First-principles data

compound  space group  case  theory  remark  substitutional energy [eV]
orthorhombic Al$_{6}$TaTi  Cmmm, orthorhombic  Zr dopant on a Ti site (Zr$_{Ti}$), substitution level 1/4  DFT-PBEsol  -  -0.2
tetragonal GaPt$_{6}$Sn  P4/mmm, tetragonal  Sb dopant on a Sn site (Sb$_{Sn}$), substitution level 1/4  DFT-PBE  -  0.6
monoclinic ScTaO$_{4}$ (scandium orthotantalate)  C2/c, monoclinic  La dopant on a Sc site (La$_{Sc}$), substitution level 1/4  SevenNet-l3i5 (machine-learned potential)  -  0.0
cubic HgTi$_{3}$  Pm$\bar{3}$m, cubic  Ga dopant on a Hg site (Ga$_{Hg}$), substitution level 1/8  PET-OMat-S (machine-learned potential)  -  -1.1
β-trisilicon tetranitride  -  Sb dopant on a Si site (Sb$_{Si}$), substitution level 1/12  vdW-DF-C09  doubtful: it includes the strain energy of another functional's geometry  7.3
CaF2  Fm-3m  S substituting for F, 1 in 32  r2SCAN+rVV10  -  7.6
Ti6AlSiC4  P-6m2  O substituting for C (site 1 of 2), 1 in 16  DFT-r2SCAN  -  -3.7
β-NOTa  -  Cl dopant on an O site (Cl$_{O}$), substitution level 1/8  SevenNet-l3i5 (machine-learned potential)  -  4.4
trigonal Sb$_{2}$SrZn$_{2}$  P$\bar{3}$m1, trigonal  Cu dopant on a Zn site (Cu$_{Zn}$), substitution level 1/12  PET-OMat-S (machine-learned potential)  -  0.5
orthorhombic NiPdSi$_{2}$  Pmn2$_{1}$, orthorhombic  In dopant on a Si site (In$_{Si}$) (site 2 of 2), substitution level 1/16  DFT-r2SCAN  -  0.5
orthorhombic Al$_{4}$PdZn  I222, orthorhombic  Mg dopant on a Zn site (Mg$_{Zn}$), -1.2% (100) epitaxial strain, dopant fraction 1/4  PET-OMAD-S (machine-learned potential)  -  0.8
rock-salt tin monophosphide  -  Ge dopant on a P site (Ge$_{P}$), substitution level 1/16  MACE-MPA-0 (machine-learned potential)  -  0.4
Pt3Zn3Al2  Pm  Pb substituting for Al (12-fold site), 1 in 8  PET-OMAD-S (machine-learned potential)  -  2.9
hexagonal Hf$_{3}$N$_{8}$Nb$_{4}$Zr  P$\bar{6}$m2, hexagonal  O dopant on a N site (O$_{N}$) (next to 3 Hf and 3 Nb), substitution level 1/16  r2SCAN+D3(BJ)  -  -1.1
triclinic SSb$_{2}$Te$_{2}$  P1, triclinic  Bi dopant on a Sb site (Bi$_{Sb}$) (site 4 of 6), substitution level 1/12  MACE-MPA-0+D3(BJ) (machine-learned potential)  -  -0.2
monoclinic PdPtSe$_{4}$  P2$_{1}$/c, monoclinic  Cu dopant on a Pd site (Cu$_{Pd}$), substitution level 1/4  DFT-PBEsol  doubtful: it includes the strain energy of another functional's geometry  0.8
hexagonal MoS$_{4}$Ta  P$\bar{6}$m2, hexagonal  As dopant on a S site (As$_{S}$) (next to 3 Mo), substitution level 1/36  DFT-r2SCAN  doubtful: it includes the strain energy of another functional's geometry  1.9
tetragonal MgNbO$_{6}$Ta  P$\bar{4}$2$_{1}$m, tetragonal  Mo dopant on a Nb site (Mo$_{Nb}$), substitution level 1/4  DFT-PBEsol  -  3.2
trigonal Pt$_{2}$Rh  P$\bar{3}$m1, trigonal  Au dopant on a Rh site (Au$_{Rh}$), +1.5% equibiaxial strain in (0001) ∥ cubic {111}, replacing 1 in every 9  SevenNet-l3i5 (machine-learned potential)  -  0.3
laitakarite (Bi$_{4}$Se$_{3}$)  -  S dopant on a Se site (S$_{Se}$) (3-fold site), substitution level 1/12  PET-MAD-S 1.6+D3(BJ) (machine-learned potential)  -  0.0
hexagonal MoSe$_{4}$Ta  P$\bar{6}$m2, hexagonal  Bi dopant on a Se site (Bi$_{Se}$) (next to 3 Mo), substitution level 1/16  DFT-PBEsol  doubtful: it includes the strain energy of another functional's geometry  2.0
rhombohedral InN$_{4}$ScY$_{2}$  R$\bar{3}$m, rhombohedral  Sn dopant on a Sc site (Sn$_{Sc}$), substitution level 1/4  DFT-PBEsol  -  4.8
trigonal ordered CdS$_{0.5}$Se$_{0.5}$  P3m1, trigonal  As dopant on a S site (As$_{S}$), substitution level 1/9  DFT-PBE  -  2.1
orthorhombic ordered Ge$_{0.25}$Si$_{0.75}$O$_{2}$  Cmmm, orthorhombic  Al dopant on a Si site (Al$_{Si}$) (site 2 of 2), substitution level 1/6  DFT-PBE  -  0.7
rhombohedral ordered PbS$_{0.5}$Te$_{0.5}$  R$\bar{3}$m, rhombohedral  Se dopant on a S site (Se$_{S}$), substitution level 1/7  DFT-r2SCAN  doubtful: it includes the strain energy of another functional's geometry  0.0
trigonal Ga$_{3}$InS$_{2}$Se$_{2}$  P3m1, trigonal  Sb dopant on a Se site (Sb$_{Se}$) (site 1 of 2), substitution level 1/8  PBE+D3(BJ)  -  2.1
WMoS2Te2  P3m1  Bi substituting for W, 1 in 4  vdW-DF-cx  doubtful: it includes the strain energy of another functional's geometry  3.7
orthorhombic AlB$_{4}$Mg  Immm, orthorhombic  Hg dopant on an Al site (Hg$_{Al}$), substitution level 1/4  DFT-PBEsol  -  3.3
triclinic Cd$_{8}$HgS$_{2}$Se$_{10}$Zn$_{3}$  P1, triclinic  Bi dopant on a Se site (Bi$_{Se}$) (site 4 of 10), substitution level 1/10  RPBE  doubtful: it includes the strain energy of another functional's geometry  2.4
cubic MnOsTi$_{2}$  Fm$\bar{3}$m, cubic  Zn dopant on a Mn site (Zn$_{Mn}$), substitution level 1/8  r2SCAN+rVV10  doubtful: it includes the strain energy of another functional's geometry  0.2
SnSi5  P2/m  Bi substituting for Sn, 1 in 4  DFT-PBEsol  doubtful: it includes the strain energy of another functional's geometry  0.9
eta-carbide-type OPd$_{2}$Zr$_{4}$  -  F dopant on an O site (F$_{O}$), substitution level 1/4  DFT-PBE  doubtful: it includes the strain energy of another functional's geometry  2.1